Compound, Case, Functional, Remark, Isotropic ⁷³Ge hyperfine constant [MHz], ⁷³Ge axial hyperfine parameter b (defined by A∥ = a + 2b) [MHz]
Ge, "substitutional Au (AuGe), at the measured lattice, charge -2, spin 1/2, about Cs symmetry, nucleus: Ge with 4 Ge at 2.45 to 2.46 Å, 6.03 Å from the atom with the most spin, mean of 2 alike", r2SCAN on HSE06 geometries, sensitive to the k-mesh; the isotropic part lacks core polarization, -17.0, -1.94